Computed values

formula; symmetry; case; method; remark; result
RhF4; Fdd2; -; DFT (r2SCAN); -; "Rh rms displacement from equilibrium along a, ⟨u_a²⟩^(1/2), at 298 K 0.084 Å; u_rms(Rh) along b at 298 K 0.081 Å; root mean square atomic displacement (Rh, ∥ c, 298 K) 0.100 Å; F rms displacement from equilibrium along a, ⟨u_a²⟩^(1/2), at 298 K 0.123 Å; u_rms(F) along b at 298 K 0.119 Å; root mean square atomic displacement (F, ∥ c, 298 K) 0.123 Å"
V3Ga; Cmcm; -; DFT (r2SCAN); The state that began with all its spins parallel has lost its moments, and lies 14 meV per spin above this order in r2SCAN, which is far less than parallel spins do in the model. So its spins don't follow the model, and none of these values can be relied on; Weiss temperature -174 K
PdAu2Al6; Immm; -; DFT (r2SCAN); -; "absolute value of the nuclear quadrupole coupling constant of gold 14.5 MHz; position of the highest-frequency peak in the gold NQR spectrum 7.33 MHz"
Au6Zn8Ga; R-3; 197Au Mössbauer spectrum; DFT (r2SCAN); -; "gold quadrupole splitting Δ -0.79 mm/s; EFG tensor eigenvalue Vzz for Au -7.35 ×10²¹ V/m²; asymmetry parameter of the electric field gradient at Au 0.30"